W2MoCrN4 (P3m1, #156), +2% biaxial strain in the (10-10) plane by SevenNet-0 (machine-learned potential) => volume 10.2 A^3/atom